[LAK on r2SCAN geometries] amorphous In-Zn oxide (In:Zn = 1:1), Zn atom (bonded to 4 O; 3.15 Å from the defect) at an O vacancy (charge +2; the missing O was bonded to 4 In; nearest metals In at 2.3 Å, In at 2.5 Å, In at 2.7 Å, In at 2.8 Å and Zn at 3.1 Å) (remark: such values missed their lab check; a learned potential made the glass; includes a lasting rearrangement of the glass): ⁶⁷Zn quadrupole coupling C_Q (eQV_zz/h) = 25.9 MHz
[r2SCAN on r2SCAN+rVV10 geometries] bare Cu(111) surface, surface Cu atom (bonded to 9 Cu, and to N of the adsorbate; 0.4 Å above the adsorbate-free surface's top heavy atom; one of 3 alike) beside intact adsorbed ZrCp(NMe2)3, adsorbed at a surface density of 0.67 × 10¹⁴ per cm²: ground-state q_Bader(Cu) = 0.07 e, atoms-in-molecules (AIM) charge on Cu with the core vacancy present and its charge counted = 0.56 e
[HSE06+D3(BJ)] interstitially incorporated H close to where an amorphous SiO₂ film meets a single layer of MoS₂, ML MoS₂, d = 0.4 Å from interface 1, coordinated by 1 O for q = +1 and by 1 S for q = -1 (remark: one site in one model): net spin moment, q = 0 = 1 μB, nearest-neighbor distance of the H atom, to S, charge state 0 = 1.377 Å, partial charge of the hydrogen atom from intrinsic atomic orbitals, charge state 0 = 0.10 e, maximum on-site spin moment from Hirshfeld partitioning, on Mo, charge state 0 = 0.68 μB
[transition-state theory with Eckart tunneling on PBE0-D3(BJ)//ωB97X-D3(BJ)] gas-phase ligand exchange Pt(MeCp)(CH3)3 + AlH3 → PtH(MeCp)(CH3)2 + AlH2(CH3) (remark: not checked against measurements): log₁₀ of the rate coefficient in cm³ molecule⁻¹ s⁻¹ at 200 °C in the high-pressure limit = -17.3
[RPBE//rev-vdW-DF2] step CH₃CH₂OH* → CH₂CH₂OH* + H* on TMM-precovered Ru(0001) (2.9 TMM/nm²), 1.02 nm² cell, tmm: trimethylenemethane: E_a from the adsorbed reactant = 2.77 eV, reverse activation barrier from the separately adsorbed products = 0.80 eV, E_a,app (from the gas-phase reactant) = 2.86 eV
[RPBE on rescaled rev-vdW-DF2 geometries] (0001) face of titanium with one zinc atom incorporated substitutionally in its first atomic layer (remark: the same calculation in rev-vdW-DF2 missed its lab check on pure metals; magnetic, but relaxed without spin): substitutional formation energy E_form (Zn supplied by solid zinc, Ti removed to solid titanium) = -0.85 eV, E_segr from a like site at 4.5 Å depth to this site (negative if exothermic) = -0.53 eV
[r2SCAN+rVV10] OH-terminated α-cristobalite SiO₂(101) with 4.9 OH nm⁻² as single silanols, reaction Mg-O-H* + SiMe3(NMe2) → Mg-O-SiMe3* + HNMe2 (next cycle's ligand exchange; following O-H* + MgCp2 → O-Mg(C5H5)* + CpH and then O-Mg(C5H5)* + H2O → O-Mg(OH)* + CpH; the grafted Mg is bonded to two O and one OH of the surface), periodic cell with a 1.63 nm² cross section (remark: the reference surface relaxed to a lower form; the saddle covers only part of the step; the starting fragment isn't quite the equation's; charges from the smooth valence density): Bader partial charge q of the O reaction center in the transition state = -1.49 e, Bader partial charge q of the H reaction center in the transition state = 0.46 e, Bader partial charge q of the Si reaction center in the transition state = 2.87 e, Bader partial charge q of the N reaction center in the transition state = -1.27 e
[RPBE] Hf at the coincidence interface of Cu(111) with Ti-terminated TiN(111), one solute atom per 0.66 nm², matched at 4:3 surface cells, rotated by 30°, TiN strained by -2.4% and -2.4% (remark: the same calculation in r2SCAN missed its lab check; an idealized interface, with no sites tried inside the TiN; the conductor would break within itself first): effect of solute on work of separation, per solute atom, Rice-Wang (positive = cohesion-enhancing, negative = embrittling), TiN-side fracture surface carrying the solute = 1.21 eV
[CCSD(T)//ωB97X-D3(BJ)] gas-phase dissociative electron attachment e⁻ + SiEt(OMe)3 → SiEt(OMe)2 + OCH3⁻ (remark: not checked against measurements): thermochemical onset at 0 K = 3.79 eV
[r2SCAN+rVV10] aminated m-HfO₂(001) carrying 3.8 μ2-NH₂ and 3.8 μ2-OH per nm², band of the rock of NH2 bonded to two Hf (one mode per cell) at the reacting site after the step N-H* + MoO2Cl2 → N-MoO2Cl* + HCl, lateral cell size 1.1 nm² (remark: such values missed their lab check in r2SCAN+rVV10; the product may have lower forms): harmonic wavenumber = 572 1/cm
[PBE0-D4//rev-vdW-DF2] solid Mg2(C9H20NSi)4 (C9H20NSi has SMILES C[Si](C)(C)[N-]C1CCCCC1), P-1 molecular crystal with 1 formula unit in the primitive unit cell (remark: the same calculation in rev-vdW-DF2 missed its lab check on differences between like compounds; melting and decomposition are ignored; this method overstates metal-organics' vapor pressures, on average over tenfold; a very soft mode may overstate the entropy and pressure): decimal logarithm of the saturated vapour pressure in Pa at 25 °C = -9.8, decimal logarithm of the saturated vapour pressure in Pa at 225 °C = 2.4, decimal logarithm of the saturated vapour pressure in Pa at 275 °C = 4.1, decimal logarithm of the saturated vapour pressure in Pa at 325 °C = 5.5, sublimation temperature at 1 Torr vapor pressure = 491 K
[rev-vdW-DF2] SiCl₃CH₃* on Si/Ti-terminated Ti₅Si₃(0001) (remark: this method missed its lab check on binding energies; the program warned about an electronic state): adsorption free energy in the harmonic approximation at 200 °C and 10 Pa = 0.26 eV, adsorption free energy in the harmonic approximation at 300 °C and 10 Pa = 0.51 eV, adsorption free energy in the harmonic approximation at 400 °C and 10 Pa = 0.76 eV
[RPBE ΔSCF on r2SCAN+rVV10 geometries] distorted, bare (100) slab of cubic TaN, B atom (bonded to 4 H and B; one of 2 alike) of intact adsorbed B2H6, adsorbed at a surface density of 0.65 × 10¹⁴ per cm² (remark: its lab check passed, but had no case like this; the thin slab distorts; the surface is metastable, as it has a lower form; the slab is probably too thin, so it may be 0.4 eV off; at best metastable, as a reacted form is lower): B 1s binding energy (referenced to the Fermi level, calibrated to one measured line) = 190.04 eV
[RPBE//r2SCAN+rVV10] Ge(100)-(2×1) passivated with one Cl per dimer atom, in which 0.8 Cl/nm² have been swapped for F, reaction Cl(surface) + HF(g) → F(surface) + HCl(g), lateral cell area of 1.28 nm² (remark: r2SCAN+rVV10 missed its lab check on metals): mean ΔE_rxn from zero up to this coverage = 0.27 eV
[DFT-PBEsol] Zr- and O-deficient BaZrO₃ perovskite (1 V_Zr and 2 V_O in 8 formula units), Pm-symmetry configuration, lowest in energy of those found, stress σ = 0, pseudocubic directions with c ≥ b ≥ a (remark: not checked against measurements; the cell is polar, so this may be a frozen ferroelectric's response; its symmetry isn't settled; includes local shifts around the defects): ionic contribution to the polarization based on formal charges = 11.3 μC/cm2
[B2GP-PLYP-D3(BJ)//ωB97X-D3(BJ)] gaseous BMe2(SiMe3), name: dimethyl(trimethylsilyl)borane (remark: not checked against measurements; more diffuse functions might bind the anion more; the ion is at best metastable): EA_adiab = -0.12 eV, VDE of the anion = 0.20 eV